* Cu (Fm-3m, no. 225), brittle cleavage along a (100) sheet of Rh solutes occupying Cu lattice sites, 3.92 Rh per nm² or 1 per 4 primitive cells of the plane, neutral cell, cut between atomic planes 1.79 Å apart: PBEsol on rescaled r²SCAN geometries (remark: the same calculation in r2SCAN missed its lab check) change in the relaxed work of separation per Rh atom (its segregation energy from the crystal to the new surface, negative if it embrittles) 0.42 eV, relative change in the relaxed work of separation (from the pure crystal's) 7.3 %